| formula | space group | case | theory | result |
|---|---|---|---|---|
| CuMo$_{2}$Al$_{3}$ | P4/mmm | - | r²SCAN-L | V/N 14.8 Å³ per atom |
| PtSn4 | Ccce | +2.25% shear strain between [010] and [001] | DFT-PBEsol | near-Fermi-level density of states (DOS, window half-width ≈ 0.2 eV) 0.312 states/eV per atom; strain energy 0.727 meV per atom; σ$_{shear}$ 0.372 GPa |
| Hf$_{3}$Br$_{2}$Cl$_{4}$ | P3m1 | - | rev-vdW-DF2 | calculated direct band gap 1.415 eV |
| Hf$_{6}$CN$_{5}$ | C2/m | [010] axis strained uniaxially by -2.4% | DFT-PBEsol | a-axis lattice constant 13.95 Å; b-axis length 3.113 Å; c 6.444 Å; calculated density 14.07 g cm⁻³; nearest-neighbor distance averaged over all atoms 2.232 Å; minimum first-shell distance around Hf 2.227 Å |
| ordered PbS$_{0.5}$Te$_{0.5}$ | Cm | - | DFT-HSE06 | energy relative to the C2/m ordering -9.000 meV per atom |
| ordered Mg$_{0.5}$Cd$_{0.5}$Te | Pmc2$_{1}$ | - | SevenNet-0+D3(BJ) (machine-learned potential) | V/N 33.9 Å³ per atom |
| HgBe$_{2}$CdS$_{4}$ | I$\bar{4}$2m | - | PET-OMat-S (machine-learned potential) | enthalpy of formation -0.64 eV per atom |
| ReTiAs$_{2}$ | Pmc2$_{1}$ | - | DFT-PBEsol | V/N 15.8 Å³ per atom |